{"compound": "zinc-blende BN", "space_group": "F-43m", "system": "Pd diffusing interstitially, charge state +2, unpaired electrons: 2", "method": "HSE06", "remark": "If the spin changes on the way, to 0 unpaired electrons, the barrier in r2SCAN could be as low as 2.29 eV; In HSE06 the form with 0 unpaired electrons is 0.10 eV lower, and its own barrier is 2.36 eV", "migration barrier (in all three dimensions) [eV]": 2.41}
{"compound": "HfZrO4", "space_group": "Pc", "system": "Ge migration by the interstitial mechanism, ordered ferroelectric, charge 0", "method": "r2SCAN", "migration barrier (along [0 0 1]) [eV]": 1.39, "upper bound on the migration barrier (within the (0 1 0) plane) [eV]": 1.52, "upper bound on the migration barrier (in all three dimensions) [eV]": 1.96}
{"compound": "3C-SiC", "space_group": "F-43m", "system": "N diffusing interstitially, charge state +1, unpaired electrons: 2", "method": "r2SCAN", "remark": "If the spin changes on the way, to 0 unpaired electrons, the barrier in r2SCAN could be as low as 1.42 eV; If the spin changes on the way, to 0 unpaired electrons, the barrier in HSE06 could be as low as 1.19 eV", "migration barrier (in all three dimensions) [eV]": 2.69}
{"compound": "wurtzite-derived ZnSiN2", "system": "Zn diffusing interstitially, ion charge: 2, path: the easiest", "method": "r2SCAN on a learned potential's paths", "migration barrier [eV]": 0.19}
{"compound": "zinc-blende InP", "system": "Cu diffusing interstitially, charge state +1", "method": "HSE06", "migration barrier (in all three dimensions) [eV]": 0.71}
{"compound": "YF3", "system": "Cu migration by the interstitial mechanism, orthorhombic, charge +2, unpaired electrons: 1", "method": "RPA+ on HSE06's orbitals", "remark": "this method missed its lab check", "migration barrier (along [0 1 0]) [eV]": 1.82}
{"compound": "TaRu7", "space_group": "P-6m2", "system": "Ru migration by the vacancy mechanism, path: the easiest", "method": "r2SCAN on a learned potential's paths", "migration barrier [eV]": 1.55}
{"compound": "rhombohedral LaAlO3", "space_group": "R-3c", "system": "Hf diffusing interstitially, charge state +4", "method": "r2SCAN", "remark": "In r2SCAN a form with the displaced host atom further from the guest, or the host further rearranged, lies up to 0.5 eV below the lowest compact form", "migration barrier (in all three dimensions) [eV]": 3.20}
{"compound": "orthorhombic Si2N2O", "space_group": "Cmc21", "system": "Ag diffusing interstitially, charge state 0, unpaired electrons: 1", "method": "r2SCAN", "migration barrier (along [0 0 1]) [eV]": 0.48}
{"compound": "monoclinic ZrO2", "space_group": "P21/c", "system": "Si diffusing interstitially, charge state +4", "method": "r2SCAN", "migration barrier (within the (1 0 0) plane) [eV]": 2.27, "upper bound on the migration barrier (in all three dimensions) [eV]": 3.22}
{"compound": "TiN", "space_group": "Fm-3m", "system": "Cr migration by the vacancy mechanism, rock-salt, on Ti's site, paired with a vacancy of Ti", "method": "r2SCAN", "remark": "The lowest form has the vacancy as far from the guest as the definition allows, so they may repel, and be kept together only by the definition", "migration barrier (in all three dimensions) [eV]": 3.77, "top of the highest hop in which the guest moves [eV]": 3.00}
{"compound": "zinc-blende ZnTe", "space_group": "F-43m", "system": "Cl diffusing interstitially, charge state -1", "method": "r2SCAN", "migration barrier (in all three dimensions) [eV]": 1.08}
{"compound": "β-Ga2O3", "system": "Sn diffusing interstitially, charge state +4", "method": "HSE06", "remark": "r2SCAN's barrier changed by +0.36 eV from the smaller supercell to the larger, so it may not be converged in the cell's size; In r2SCAN a form with the displaced host atom further from the guest, or the host further rearranged, lies up to 0.5 eV below the lowest compact form; r2SCAN's value in the smaller cell, where this and the later corrections are taken, differs from the larger cell's by 0.36 eV; this method missed its lab check", "migration barrier (along [0 0 1]) [eV]": 1.06}
{"compound": "K2AuSb", "space_group": "Cmcm", "system": "K migration by the vacancy mechanism, charge: 1, path: the easiest", "method": "r2SCAN+rVV10 on a learned potential's paths", "migration barrier [eV]": 0.23}
{"compound": "diamond-cubic Si", "space_group": "Fd-3m", "system": "Li diffusing interstitially, charge state +1", "method": "HSE06", "migration barrier (in all three dimensions) [eV]": 0.64}
{"compound": "wurtzite ZnO", "system": "Be diffusing interstitially, charge state +2", "method": "r2SCAN", "remark": "this method missed its lab check", "migration barrier (within the (0 0 1) plane) [eV]": 0.73}
{"compound": "InGaAs2", "space_group": "P-4m2", "system": "P migration by the vacancy mechanism, ordered zinc-blende, on As's site, paired with a vacancy of As, charge +1", "method": "r2SCAN", "migration barrier (within the (0 0 1) plane) [eV]": 2.48, "top of the highest hop in which the guest moves [eV]": 2.48, "upper bound on the migration barrier (in all three dimensions) [eV]": 2.82}
{"compound": "Pt5RhTe12 (platinum rhodium telluride)", "space_group": "C2/m", "system": "Te diffusion via vacancies, path: the easiest", "method": "r2SCAN+rVV10 on a learned potential's paths", "migration barrier [eV]": 1.82}
{"compound": "MgO", "system": "N migration by the vacancy mechanism, rock-salt, on O's site, paired with a vacancy of O, charge +1", "method": "RPA+ on HSE06's orbitals", "remark": "this method missed its lab check", "migration barrier (in all three dimensions) [eV]": 2.47}
{"compound": "corundum Al2O3", "system": "Si diffusing interstitially, charge state 0", "method": "RPA+ on r2SCAN's orbitals", "remark": "this method missed its lab check", "migration barrier (within the (0 0 1) plane) [eV]": 2.11}
{"compound": "SiO2", "space_group": "P3221", "system": "P migration by the interstitial mechanism, α-quartz, charge -1", "method": "HSE06", "migration barrier (along [0 0 1]) [eV]": 1.34}
{"compound": "Mg6PdO8 (magnesium palladium oxide)", "space_group": "Fm-3m", "system": "Mg diffusion via vacancies, ion charge: 2, path: the easiest", "method": "HSE06 on a learned potential's paths", "migration barrier [eV]": 0.87}
{"compound": "Ca-Tb-Al compound CaTb5Al3", "space_group": "P63/mcm", "system": "Tb diffusing interstitially, path: the easiest", "method": "r2SCAN on a learned potential's paths", "migration barrier [eV]": 0.56}
{"compound": "polar orthorhombic HfO2", "system": "S–vacancy pair moving on the O sublattice, charge state 0", "method": "RPA+ on r2SCAN's orbitals", "remark": "At the highest saddle the closed shell isn't the lowest electronic state; this method missed its lab check", "migration barrier (along [1 0 0]) [eV]": 2.94}